Q: What does r2SCAN give for Sc3SiN (space group Cmcm)?
A: The spin polarisation of the current, negative for the minority spin is 20 %, the lowest plasma frequency of any direction is 1.84 eV, the highest plasma frequency of any direction is 5.19 eV, the resistivity times mean free path is 17.6 10⁻¹⁶ Ω m², the resistivity times mean free path, along the best axis is 8.7 10⁻¹⁶ Ω m² and the resistivity times mean free path, along the worst axis is 37.9 10⁻¹⁶ Ω m².

Q: What does r2SCAN give for NiSi2 (nickel disilicide) (space group Fm-3m)?
A: The spin polarisation of the current, negative for the minority spin is 0.00 %, the lowest plasma frequency of any direction is 5.46 eV, the highest plasma frequency of any direction is 5.46 eV, the resistivity times mean free path is 13.6 10⁻¹⁶ Ω m², the resistivity times mean free path, along the best axis is 13.6 10⁻¹⁶ Ω m² and the resistivity times mean free path, along the worst axis is 13.6 10⁻¹⁶ Ω m².

Q: What does r2SCAN+D4 give for ZrSiTe (zirconium silicon telluride) (space group P4/nmm)?
A: The spin polarisation of the current, negative for the minority spin is 0.00 %, the root-mean-square Fermi velocity is 7.15 10⁵ m/s, the plasma frequency along a is 4.19 eV, the plasma frequency along b is 4.19 eV, the plasma frequency along c is 1.32 eV and the lowest plasma frequency of any direction is 1.32 eV.

Q: What does r2SCAN+rVV10 give for Ba3Zn2As4 (space group C2/m)?
A: The spin polarisation of the current, negative for the minority spin is 0.00 %, the root-mean-square Fermi velocity is 3.18 10⁵ m/s, the lowest plasma frequency of any direction is 0.23 eV, the resistivity times mean free path is 181.2 10⁻¹⁶ Ω m², the resistivity times mean free path, along the best axis is 116.3 10⁻¹⁶ Ω m² and the plasma frequency along a is 0.51 eV.

Task: estimate the r2SCAN+rVV10 result for CsPt2Bi2 (space group I4/mmm).
Answer: spin polarisation of the current, negative for the minority spin 0.00 %, root-mean-square Fermi velocity 6.78 10⁵ m/s, lowest plasma frequency of any direction 1.15 eV, resistivity times mean free path 18.0 10⁻¹⁶ Ω m², resistivity times mean free path, along the best axis 12.3 10⁻¹⁶ Ω m² and resistivity times mean free path, along the worst axis 211.0 10⁻¹⁶ Ω m²

Task: estimate the r2SCAN result for Ti3Ge (space group Cmcm).
Answer: spin polarisation of the current, negative for the minority spin 0.00 %, lowest plasma frequency of any direction 1.65 eV, highest plasma frequency of any direction 1.87 eV, resistivity times mean free path 34.9 10⁻¹⁶ Ω m², resistivity times mean free path, along the best axis 31.5 10⁻¹⁶ Ω m² and resistivity times mean free path, along the worst axis 41.3 10⁻¹⁶ Ω m²

Task: estimate the r2SCAN result for ScZrSn (space group P4/nmm).
Answer: spin polarisation of the current, negative for the minority spin 0.00 %, lowest plasma frequency of any direction 1.43 eV, highest plasma frequency of any direction 3.18 eV, resistivity times mean free path 24.9 10⁻¹⁶ Ω m², resistivity times mean free path, along the best axis 18.5 10⁻¹⁶ Ω m² and resistivity times mean free path, along the worst axis 79.8 10⁻¹⁶ Ω m²

Task: estimate the r2SCAN result for Au2Al3 (space group P-3m1).
Answer: spin polarisation of the current, negative for the minority spin 0.00 %, lowest plasma frequency of any direction 6.15 eV, highest plasma frequency of any direction 7.06 eV, resistivity times mean free path 12.1 10⁻¹⁶ Ω m², resistivity times mean free path, along the best axis 11.1 10⁻¹⁶ Ω m² and resistivity times mean free path, along the worst axis 14.4 10⁻¹⁶ Ω m²

Q: What does r2SCAN give for Ta2Ge (space group Pnma)?
A: The spin polarisation of the current, negative for the minority spin is 0.00 %, the lowest plasma frequency of any direction is 2.64 eV, the highest plasma frequency of any direction is 3.62 eV, the resistivity times mean free path is 22.5 10⁻¹⁶ Ω m², the resistivity times mean free path, along the best axis is 19.2 10⁻¹⁶ Ω m² and the resistivity times mean free path, along the worst axis is 32.4 10⁻¹⁶ Ω m².

Task: estimate the r2SCAN result for RbNb4O5F (space group P4/mmm).
Answer: spin polarisation of the current, negative for the minority spin 0.00 %, lowest plasma frequency of any direction 0.82 eV, highest plasma frequency of any direction 3.10 eV, resistivity times mean free path 35.3 10⁻¹⁶ Ω m², resistivity times mean free path, along the best axis 24.8 10⁻¹⁶ Ω m² and resistivity times mean free path, along the worst axis 237.3 10⁻¹⁶ Ω m²

Task: estimate the r2SCAN result for Cu5ZnP (space group P4/mmm).
Answer: spin polarisation of the current, negative for the minority spin 0.00 %, lowest plasma frequency of any direction 6.50 eV, highest plasma frequency of any direction 6.72 eV, resistivity times mean free path 9.5 10⁻¹⁶ Ω m², resistivity times mean free path, along the best axis 9.4 10⁻¹⁶ Ω m² and resistivity times mean free path, along the worst axis 9.5 10⁻¹⁶ Ω m²

Task: estimate the r2SCAN+rVV10 result for Rh4In3Ga (space group Im-3m).
Answer: spin polarisation of the current, negative for the minority spin 0.00 %, root-mean-square Fermi velocity 4.87 10⁵ m/s, lowest plasma frequency of any direction 4.88 eV, resistivity times mean free path 14.2 10⁻¹⁶ Ω m², resistivity times mean free path, along the best axis 14.2 10⁻¹⁶ Ω m² and resistivity times mean free path, along the worst axis 14.2 10⁻¹⁶ Ω m²

Task: estimate the r2SCAN result for RbIr4Sb12 (space group Im-3).
Answer: spin polarisation of the current, negative for the minority spin 0.00 %, lowest plasma frequency of any direction 1.89 eV, highest plasma frequency of any direction 1.89 eV, resistivity times mean free path 39.9 10⁻¹⁶ Ω m², resistivity times mean free path, along the best axis 39.9 10⁻¹⁶ Ω m² and resistivity times mean free path, along the worst axis 39.9 10⁻¹⁶ Ω m²

Task: estimate the r2SCAN result for Ru2Si (space group Pnma).
Answer: spin polarisation of the current, negative for the minority spin 0.00 %, lowest plasma frequency of any direction 2.94 eV, highest plasma frequency of any direction 4.45 eV, resistivity times mean free path 12.5 10⁻¹⁶ Ω m², resistivity times mean free path, along the best axis 9.1 10⁻¹⁶ Ω m² and resistivity times mean free path, along the worst axis 16.0 10⁻¹⁶ Ω m²

Q: What does r2SCAN+rVV10 give for PrRu2Ge2 (space group I4/mmm)?
A: The spin polarisation of the current, negative for the minority spin is 0.00 %, the root-mean-square Fermi velocity is 5.97 10⁵ m/s, the lowest plasma frequency of any direction is 3.67 eV, the resistivity times mean free path is 15.1 10⁻¹⁶ Ω m², the resistivity times mean free path, along the best axis is 9.8 10⁻¹⁶ Ω m² and the resistivity times mean free path, along the worst axis is 20.7 10⁻¹⁶ Ω m².

Task: estimate the r2SCAN result for MoAl3 (space group Immm).
Answer: spin polarisation of the current, negative for the minority spin 0.00 %, lowest plasma frequency of any direction 2.81 eV, highest plasma frequency of any direction 3.18 eV, resistivity times mean free path 23.2 10⁻¹⁶ Ω m², resistivity times mean free path, along the best axis 21.3 10⁻¹⁶ Ω m² and resistivity times mean free path, along the worst axis 28.0 10⁻¹⁶ Ω m²

Q: What does r2SCAN give for Ta3SiN2 (space group P6_3/mmc)?
A: The spin polarisation of the current, negative for the minority spin is 0.00 %, the lowest plasma frequency of any direction is 3.69 eV, the highest plasma frequency of any direction is 5.04 eV, the resistivity times mean free path is 11.8 10⁻¹⁶ Ω m², the resistivity times mean free path, along the best axis is 10.2 10⁻¹⁶ Ω m² and the resistivity times mean free path, along the worst axis is 17.2 10⁻¹⁶ Ω m².

Q: What does r2SCAN give for Er2Ni2In (space group P4/mbm)?
A: The spin polarisation of the current, negative for the minority spin is 0.00 %, the lowest plasma frequency of any direction is 3.59 eV, the highest plasma frequency of any direction is 4.53 eV, the resistivity times mean free path is 15.8 10⁻¹⁶ Ω m², the resistivity times mean free path, along the best axis is 12.7 10⁻¹⁶ Ω m² and the resistivity times mean free path, along the worst axis is 18.0 10⁻¹⁶ Ω m².

Q: What does r2SCAN give for C54 titanium disilicide (space group Fddd)?
A: The spin polarisation of the current, negative for the minority spin is 0.00 %, the lowest plasma frequency of any direction is 5.12 eV, the highest plasma frequency of any direction is 5.46 eV, the resistivity times mean free path is 12.1 10⁻¹⁶ Ω m², the resistivity times mean free path, along the best axis is 10.7 10⁻¹⁶ Ω m² and the resistivity times mean free path, along the worst axis is 13.8 10⁻¹⁶ Ω m².

Task: estimate the r2SCAN+rVV10 result for InZr2Se4 (space group P2/m).
Answer: spin polarisation of the current, negative for the minority spin 0.00 %, root-mean-square Fermi velocity 4.75 10⁵ m/s, lowest plasma frequency of any direction 1.44 eV, resistivity times mean free path 31.2 10⁻¹⁶ Ω m², resistivity times mean free path, along the best axis 20.7 10⁻¹⁶ Ω m² and resistivity times mean free path, along the worst axis 116.6 10⁻¹⁶ Ω m²

Task: estimate the r2SCAN result for B2 ZrRu (space group Pm-3m).
Answer: spin polarisation of the current, negative for the minority spin 0.00 %, lowest plasma frequency of any direction 4.84 eV, highest plasma frequency of any direction 4.84 eV, resistivity times mean free path 17.4 10⁻¹⁶ Ω m², resistivity times mean free path, along the best axis 17.4 10⁻¹⁶ Ω m² and resistivity times mean free path, along the worst axis 17.4 10⁻¹⁶ Ω m²

Q: What does r2SCAN+rVV10 give for Mg4Hg3Ga (space group P4/mmm)?
A: The spin polarisation of the current, negative for the minority spin is 0.00 %, the root-mean-square Fermi velocity is 14.31 10⁵ m/s, the lowest plasma frequency of any direction is 8.94 eV, the resistivity times mean free path is 8.7 10⁻¹⁶ Ω m², the resistivity times mean free path, along the best axis is 8.5 10⁻¹⁶ Ω m² and the resistivity times mean free path, along the worst axis is 9.2 10⁻¹⁶ Ω m².

Q: What does r2SCAN give for TlTi3S6 (space group P-3m1)?
A: The spin polarisation of the current, negative for the minority spin is 0.00 %, the lowest plasma frequency of any direction is 0.41 eV, the highest plasma frequency of any direction is 2.84 eV, the resistivity times mean free path is 35.2 10⁻¹⁶ Ω m², the resistivity times mean free path, along the best axis is 23.9 10⁻¹⁶ Ω m² and the resistivity times mean free path, along the worst axis is 699.5 10⁻¹⁶ Ω m².

Task: estimate the r2SCAN result for Tm2Ni2Sn (space group P4/mbm).
Answer: spin polarisation of the current, negative for the minority spin 0.00 %, lowest plasma frequency of any direction 3.39 eV, highest plasma frequency of any direction 5.57 eV, resistivity times mean free path 14.6 10⁻¹⁶ Ω m², resistivity times mean free path, along the best axis 9.5 10⁻¹⁶ Ω m² and resistivity times mean free path, along the worst axis 19.7 10⁻¹⁶ Ω m²